## bare Si(100), with buckled dimers (p(2×2)), Zr atom (bonded to 4 N, and to 2 Si of the surface) of intact adsorbed Zr(NMe2)4, coverage 0.85 per nm²
PBEsol ΔSCF on r²SCAN+rVV10 geometries results
remark: not checked against measurements; less sure, as electrons probably drifted into a level that the hole pulls down; less sure for a transition metal in a compound
core-level Zr 3d5/2 binding-energy shift (relative to Zr bonded to 4 N in gaseous Zr(NMe2)4): 0.38 eV

## bare m-ZrO₂(1̄11) surface, surface Zr atom (bonded to 6 O, and to Cl of the adsorbate; 1.4 Å below the adsorbate-free surface's top heavy atom) beside intact adsorbed SiMe3Cl, θ = 0.75 nm⁻²
r²SCAN ΔSCF on r²SCAN+rVV10 geometries results
remark: its lab check passed, but had no case like this; at best metastable, as a reacted form is lower; less sure for a transition metal in a compound
Zr 3d5/2 core-level shift with respect to the substrate line: 0.11 eV
initial-state contribution to the Zr 3d5/2 core-level shift relative to the substrate peak: 0.08 eV
Zr 3d5/2 core-level shift from the substrate line (final-state part only): 0.03 eV

## amorphous SiO₂ with a surface Si-CH₃ density of 4.1 nm⁻², Zr atom (in a molecule with no bond to the surface; bonded to 4 N) of intact adsorbed Zr(NMe2)4, θ = 0.69 nm⁻²
r²SCAN ΔSCF on r²SCAN+rVV10 geometries results
remark: not checked against measurements; one small patch, and a learned potential made the glass; less sure for a transition metal in a compound
core-level Zr 3d5/2 binding-energy shift (relative to Zr bonded to 4 N in gaseous Zr(NMe2)4): -0.67 eV
initial-state part of the Zr 3d5/2 shift (relative to Zr bonded to 4 N in gaseous Zr(NMe2)4): -0.10 eV
final-state (screening) part of the Zr 3d5/2 shift (relative to Zr bonded to 4 N in gaseous Zr(NMe2)4): -0.57 eV

## gaseous bis(cyclopentadienyl)dimethylzirconium (ZrCp2Me2), Zr atom (bonded to 12 C), gas phase, single molecule
r²SCAN ΔSCF on r²SCAN+rVV10 geometries results
remark: its lab check passed, but lacked some of these elements; less sure for a transition metal in a compound
Zr 3d5/2 binding energy shift relative to Zr bonded to 4 Cl in gas-phase ZrCl₄: -3.54 eV
initial-state component of the Zr 3d5/2 binding energy shift with respect to Zr coordinated by 4 Cl atoms in gaseous ZrCl₄: -2.95 eV
screening contribution to the Zr 3d5/2 binding energy shift with respect to Zr bound to 4 Cl atoms in gaseous ZrCl₄: -0.59 eV